1. MgZnO2 (Pmc21): SevenNet-l3i5 (machine-learned potential) enthalpy of formation -2.04 eV per atom
2. SnPbGe2Se4 (P4/mmm): LDA enthalpy of formation -0.30 eV per atom
3. zinc-blende InSb (F-43m): WC (remark: doubtful: it includes the strain energy of another functional's geometry) enthalpy of formation -0.07 eV per atom [expt.: formation enthalpy = -30.5 kJ/mol (cubic, 298 K)]
4. NiZrP2 (P4/nmm): AM05 (remark: doubtful: it includes the strain energy of another functional's geometry) enthalpy of formation -1.08 eV per atom
5. ZrSnSe4 (P2/m): PET-OMat-S (machine-learned potential) (remark: doubtful: it includes the strain energy of another functional's geometry) enthalpy of formation -0.78 eV per atom
6. Zn2HfGeO6 (R3): PBE enthalpy of formation -2.07 eV per atom
7. Mg3Si2GeP6 (P31m): TPSS (remark: doubtful: it includes the strain energy of another functional's geometry) enthalpy of formation -0.25 eV per atom
8. Ga6PNAs3Sb (Cm): PET-MAD-S 1.6 (machine-learned potential) enthalpy of formation -0.28 eV per atom
9. SbVC2 (R3m), 2D slab, layer count 1: PBE+D3(BJ) enthalpy of formation 0.84 eV per atom
10. BiSb3Te6 (Cm): SevenNet-l3i5+D3(BJ) (machine-learned potential) enthalpy of formation -0.17 eV per atom
11. YZrB4 (Immm): SevenNet-0 (machine-learned potential) enthalpy of formation -0.78 eV per atom
12. Al3InN4 (P63mc): PET-OMat-S (machine-learned potential) enthalpy of formation -1.05 eV per atom